First-principles data

We ran r2SCAN on Lu₂CuO₄ in #64 (keeping the La₂CuO₄ lattice) and found that its DOS near EF (about ±0.4 eV) is 0.193 states/eV per atom.
When ZrTiCl₆ in #225 is calculated with r2SCAN (remark: not the ground state), the DOS near EF (about ±0.4 eV) is 0.408 states/eV per atom, the spin polarization near EF is 93.34 % and the highest spin magnetic moment among all atomic sites is 1.387 μB.
When NbTi₅C₆ in #164 (+3% strain applied along the [0001] axis) is calculated with HSE06, the DOS near EF (about ±0.4 eV) is 0.162 states/eV per atom, the elastic strain energy is 14.70 meV atom⁻¹ and the stress along the uniaxial loading direction (positive for tension) is 15.15 GPa.
When CdPt in P4/mmm is calculated with PBEsol, the DOS near EF (about ±0.4 eV) is 0.267 states/eV per atom and the max. Γ phonon freq. (computed cell) is 176.1 cm^-1.
When Sc₄BiSb₃Te₄ in #107 (keeping the Sc₄BiSb₃Se₄ lattice) is calculated with PBEsol, the DOS near EF (about ±0.4 eV) is 0.395 states/eV per atom.
We ran WC on In₄P₃N in #215 and found that its DOS near EF (about ±0.4 eV) is 0.146 states/eV per atom.
We ran optB86b-vdW on AgCuAlTe₃ in #1 (keeping the AgMnAlTe₃ lattice) and found that its DOS near EF (about ±0.4 eV) is 0.547 states/eV per atom.
When Zr₈Co₂NiPd in #89 is calculated with AM05, the DOS near EF (about ±0.4 eV) is 1.200 states/eV per atom.
We ran PBEsol+SOC on TaVPt₂ in #69 and found that its DOS near EF (about ±0.4 eV) is 0.771 states/eV per atom.
We ran PBEsol on CrMoNi10 in I4/mmm and found that its DOS near EF (about ±0.4 eV) is 1.395 states/eV per atom, its spin polarization near EF is -37.08 %, its arithmetic mean of the Voigt and Reuss shear moduli is 105.9 GPa, its E_VRH is 276.8 GPa, its max. Γ phonon freq. (computed cell) is 295.5 cm^-1 and its highest spin magnetic moment among all atomic sites is 0.657 μB.
When Cu2HgSnS3Te in Cm is calculated with r2SCAN, the DOS near EF (about ±0.4 eV) is 0.125 states/eV per atom and the max. Γ phonon freq. (computed cell) is 321.9 cm^-1.
We ran PBEsol on Ca₄Al₃CoO₁₀ in #5 and found that its DOS near EF (about ±0.4 eV) is 0.222 states/eV per atom, its spin polarization near EF is -88.87 %, its highest spin magnetic moment among all atomic sites is 1.559 μB and its ΔE_mix vs. Ima2 Ca₂Al₂O₅ and Ima2 Ca₂Co₂O₅ is 20.76 meV atom⁻¹.